| Formula | Symmetry | Case | Method | Remark | Result |
|---|---|---|---|---|---|
| isolated Mo atom on suspended defect-free single-layer 2H-WSe₂, strained 2% biaxially in tension | - | at its most stable site | r2SCAN+rVV10 | - | d_⊥ from the sheet mid-plane 0.00 Å; Bader partial charge of molybdenum 0.86 e; local magnetic moment on the Mo atom from Hirshfeld partitioning 0.00 μ_B; total magnetic moment 0 μ_B; nearest-neighbor Mo–Se distance 2.52 Å; nearest-neighbor Mo–W distance 2.56 Å |
| amorphous In-Ga oxide (In:Ga = 1:1) | - | O atom (bonded to 1 In and 2 Ga; 3.42 Å from the defect) at interstitial H (charge -1; as a hydroxyl; nearest metals Ga at 2.5 Å, In at 2.7 Å, Ga at 2.8 Å, In at 3.1 Å and Ga at 3.3 Å) | LAK on r2SCAN geometries | such values missed their lab check; a learned potential made the glass; it may ionize in a larger cell; metals trap two of the electrons, and in HSE06 such forms are almost never as stable as charge +1; includes a lasting rearrangement of the glass | ¹⁷O quadrupolar coupling constant C_Q 5.32 MHz |
| H-terminated Si(100)-(2×1), one H per dimer atom | - | etch step (*Si)2(*SiH)SiH + HF(g) + H2O(g) → (*Si)2SiHF + *SiH2 + H2O(g) (HF breaking the Si-Si dimer bond, with H2O as the proton's relay), 1.18 nm² surface cell | transition-state theory on rev-vdW-DF2//r2SCAN+rVV10 | r2SCAN+rVV10 missed its lab check on barriers | log10 k (k in s⁻¹) at 25 °C, starting from the adsorbed state -9.0; log10 k (k in s⁻¹) at 250 °C, starting from the adsorbed state -0.6; log10 k (k in s⁻¹) at 600 °C, starting from the adsorbed state 3.8 |
| perovskite-type SrTiO₃ co-doped on the O sublattice with 1 N and 1 F per 8 formula units | - | most favorable arrangement found, cell and ions relaxed, space group P1, referred to pseudo-cubic axes a ≤ b ≤ c | LDA | not checked against measurements; functionals disagree on how polar it is; its symmetry isn't settled; omits the quantum motion that keeps real SrTiO3 non-polar; includes local shifts around the defects | polar displacement parallel to a averaged over titanium sites 0.009 Å; average polar displacement of Ti along b 0.003 Å; polar displacement parallel to c averaged over titanium sites 0.032 Å |
| Ti grown pseudomorphically on TiN(111), with O filling all sites of the next N layer | - | 3 atomic layers | r2SCAN+rVV10 | an idealized termination | electron work function 4.11 eV; shortest bond from the contact layer to a substrate O atom 2.16 Å; magnitude of the Hirshfeld spin population N↑ − N↓ per atom in the top layer 1.26 μ_B; ε_d − E_F (top layer) 1.17 eV |
| bare W(100) | - | one impact of a neutral 15 eV He atom, incident along the normal, on a line that passes 1.65 Å from W at the top and 1.80 Å from W at the top, slab at 0 K, at the moment of the greatest force on the projectile | r2SCAN+rVV10 on r2SCAN geometries | not checked against measurements; one trajectory, not a mean | E_pot relative to the resting slab plus the isolated projectile 14.06 eV |
| pair of neutral Sc and Kr atoms in vacuum | - | different orbitals for different spins, lowest state found | scalar-relativistic PBE0 | unlike r2SCAN's | net number of unpaired electrons at 1.1 Å 3; net number of unpaired electrons at 1.2 Å 1 |
| CH₃CH* → CH₃* + CH* on Ru/Si-terminated RuSi(110) with the CsCl structure | - | - | r2SCAN+rVV10//rev-vdW-DF2 | not checked against measurements | Δ_rE for separately adsorbed species 0.39 eV |
| ferroelectric orthorhombic (Pca2_1) HfO₂(111) sandwiched between short-circuited Ir(111) electrodes | - | single-domain film of 6 cation layers, sharp interfaces, fcc Ir electrodes strained to the film lattice, P relative to cubic fluorite | r2SCAN+rVV10 | not checked against measurements | polarization along the film normal for the mid-film structure at zero electric field, with respect to cubic fluorite 33.4 μC cm⁻²; electric displacement at the centre of the film 33.8 μC cm⁻²; through-thickness strain in the middle of the film relative to bulk strained to the same in-plane lattice 0.1 %; avg. out-of-plane polar cation–anion offset (bulk) 0.17 Å |
| the reaction Co(CH3CH(CH2)NC(CH3)NCH(CH3)CH3)(iPr-amd)* → Co(iPr-amd)* + CH3CH(CH2)NC(CH3)NCH(CH3)CH3* on Al/Co-terminated CoAl(110) | - | iPr-amd: N,N'-diisopropylacetamidinate | RPBE//rev-vdW-DF2 | the program warned about an electronic state | transition-state energy relative to the adsorbed reactant 1.17 eV |
| Ge | - | interstitial silicon atom, q = +2, defect density 1×10²⁰ cm⁻³, RTA at 300 K, without phonon-carrier scattering | HSE06 (partly with r2SCAN force constants) + T-matrix and Boltzmann transport | the same calculation in r2SCAN missed its lab check on dopants that give free carriers; from a small supercell, whose images affect the defect strongly | ν at 50% cumulative κ_L 1.1 THz; phonon mean free path (MFP) at which cumulative κ reaches 50% of the total 1100 nm |
| amorphous HfO₂ with 6.7 OH/nm² | - | inhibitor layer of pivalic acid (bound by tBuCOOH + OH* → C5H9O2* + H2O), 1.19 nm² supercell | r2SCAN+rVV10 | this method missed its lab check on layers' densities and losses; one patch of a glass that a learned potential made | saturated surface coverage, with filling stopped when sites run out or the energy gain per further molecule is more than 1.0 eV below that of the first 3.3 molecules per nm² |
| pair of neutral Sr and Lu atoms in vacuum | - | lowest electronic state obtained, classical binary collision, repulsive part of the potential only, energy in the centre-of-mass frame | scalar-relativistic PBE0 | not checked against measurements | σ_m at 100 eV 5.11 Å²; σ_m at 300 eV 3.21 Å²; σ_m at 1000 eV 1.80 Å²; σ_m at 3000 eV 1.00 Å² |
| gas-phase dissociative electron attachment e⁻ + ZnMe(NHMe) → Zn(NHMe)⁻ + CH3 | - | - | ωB97M-V//ωB97X-D3(BJ) | not checked against measurements | reaction threshold energy from thermochemistry at 0 K 2.02 eV |
| (101) surface of α-cristobalite SiO₂ with a single-silanol density of 4.9 nm⁻² | - | adsorbed product of the step O-Zr(NMe2)3* → O-ZrH(NMe2)2* + MeN=CH2 (earlier: Zr(NMe2)4 binds at O-H and loses NMe2 as HNMe2), adsorbed at an areal density of 0.61/nm² | r2SCAN on r2SCAN+rVV10 geometries | the product may have lower forms | adsorbate-induced VL shift vs. the surface before adsorption -0.44 eV |
| the gas-phase dissociative electron attachment e⁻ + MgCl(OtBu) → MgCl⁻ + OtBu | - | - | ωB97M-V//ωB97X-D3(BJ) | not checked against measurements | reaction threshold energy from thermochemistry at 0 K 2.53 eV |
| GaSb | - | interstitial silicon atom | HSE | a lower state may be missing; this method missed its lab check | highest thermodynamically stable charge state 2 e; lowest thermodynamically stable charge state 0.00 e |
| Sc₃RuC₄ | #71 | crystal structure from r²SCAN, cell edges a, b, c in order of increasing length | HSE06 + Boltzmann transport with a constant mean free path | not checked against measurements; the lattice has imaginary phonons at 295 K in one or more functionals | orbital MR (B ⊥ I, Bλ = 100 T nm, three-axis average) 1.8 %; orbital MR (B ⊥ I, Bλ = 1000 T nm, three-axis average) 41 %; orbital Δρ/ρ (B ∥ I, three-axis average, Bℓ = 100 T nm) 0.72 %; orbital Δρ/ρ (B ∥ I, three-axis average, Bℓ = 1000 T nm) 9.3 % |
| gas-phase electron-impact dissociative ionization e + BH₂(SiH₃) → BH(SiH₃)⁺ + H + 2e | - | - | B2GP-PLYP-D3(BJ)//ωB97X-D3(BJ) | not checked against measurements | reaction threshold energy from thermochemistry at 0 K 11.73 eV |
| gaseous TaMe2⁺ | - | cation of: dimethyltantalum | ωB97M-V//ωB97X-D3(BJ) | - | multiplicity of the electronic ground state 3 |
| the gas-phase dissociative electron attachment e⁻ + YOF → YF⁻ + O | - | - | PBE0-D3(BJ)//ωB97X-D3(BJ) | not checked against measurements | reaction threshold energy from thermochemistry at 0 K 5.78 eV |
| interface of hexagonal close-packed ruthenium (0001) with face-centered cubic iridium (111) | - | the lowest in energy of 3 small samples, listed from the bottom up, strained by up to 0.3%, close-packed rows parallel, with about 50% of the atoms exchanged at random between the two interfacial planes | r²SCAN | this method missed its lab check; the mixing is imposed, and needn't be stable | adhesion energy of Ir on Ru, including the unmixing energy 5.66 J/m2 |
| HCl adsorbed on GaAs(100)-(2×2), ending in As-S pairs | - | adsorbed without dissociation, 0.78/nm² | rev-vdW-DF2//r2SCAN+rVV10 | not checked against measurements | E_ad (negative values indicate attraction to the surface) -0.35 eV |
| the reaction CH3C(O)NCH2* + O* → CH3C(O)NCH* + OH* on Ru(10-15) | - | - | optB88-vdW//rev-vdW-DF2 | not checked against measurements | Δ_rE for separately adsorbed species 0.42 eV |